Computed values

[AM05] Y4IrO3 (Cmmm): average DOS within approximately ±0.2 eV of the Fermi level = 0.592 states/eV per atom
[HSE03] tetragonal Ni3Pt4Cu (P4/mmm): average DOS within approximately ±0.2 eV of the Fermi level = 0.373 states/eV per atom, spin polarisation in the vicinity of the Fermi level = -32.86 %, largest local spin magnetic moment μ_spin = 1.318 Bohr magnetons
[PBEsol] Zr6RuRh (I4/mmm), -3.6% biaxial strain in the (001) plane: average DOS within approximately ±0.2 eV of the Fermi level = 0.939 states/eV per atom, energy relative to the unstrained structure = 29.68 meV atom⁻¹, average in-plane stress (σxx + σyy)/2 (tensile > 0) = -6.376 GPa
[optPBE-vdW] Ni3AuCu2Bi2 (Amm2): average DOS within approximately ±0.2 eV of the Fermi level = 0.617 states/eV per atom
[PBEsol] trigonal V2Cu (P-3m1): average DOS within approximately ±0.2 eV of the Fermi level = 1.224 states/eV per atom
[r2SCAN+D3(BJ)-ATM] Rh5Cu2 (Immm), -1.2% uniaxial strain along [001] (remark: doubtful: the average over energy may be far from the value at the Fermi level itself, and can even change the other way): average DOS within approximately ±0.2 eV of the Fermi level = 1.256 states/eV per atom
[PBEsol] IrSn4 (Ccce), +2% uniaxial strain along [001], other dimensions held (remark: doubtful): average DOS within approximately ±0.2 eV of the Fermi level = 0.427 states/eV per atom, energy relative to the unstrained structure = 4.342 meV atom⁻¹
[HSE06] tetragonal NpIr2Si2 (P4/nmm), +0.75% axial strain in the [001] direction (remark: not the ground state): average DOS within approximately ±0.2 eV of the Fermi level = 0.508 states/eV per atom, spin polarisation in the vicinity of the Fermi level = 15.45 %, largest local spin magnetic moment μ_spin = 3.632 Bohr magnetons, energy relative to the unstrained structure = 0.624 meV atom⁻¹, applied uniaxial stress (σ > 0 for tension) = 1.657 GPa
[rVV10] NbSnPtTe6 (R3), +2% biaxial strain in the (0001) plane, other dimensions held: average DOS within approximately ±0.2 eV of the Fermi level = 0.506 states/eV per atom, energy relative to the unstrained structure = 7.282 meV atom⁻¹, average in-plane stress (σxx + σyy)/2 (tensile > 0) = 1.831 GPa
[HSE06] Cd4SnSe5 (I4/mmm): average DOS within approximately ±0.2 eV of the Fermi level = 0.087 states/eV per atom
[r2SCAN] hexagonal TiCrIr6 (P-6m2): average DOS within approximately ±0.2 eV of the Fermi level = 0.495 states/eV per atom, GH = 192.2 GPa, Young's modulus (Voigt–Reuss–Hill average) = 484.6 GPa, single-crystal elastic constant C11 = 616.5 GPa, single-crystal elastic constant C12 = 193.4 GPa, single-crystal elastic constant C13 = 191.0 GPa
[LDA] Ni5Co2Sn (I4/mmm), at 10 GPa: average DOS within approximately ±0.2 eV of the Fermi level = 1.019 states/eV per atom, spin polarisation in the vicinity of the Fermi level = -53.71 %, largest local spin magnetic moment μ_spin = 1.477 Bohr magnetons